r2SCAN+U predicts that NiMgSi2O6 (#14) has a formation energy from the elements of -2.8 eV per atom.

r2SCAN+rVV10 gives Cu3SiSe4 (#121) a formation energy from the elements of -0.3 eV per atom.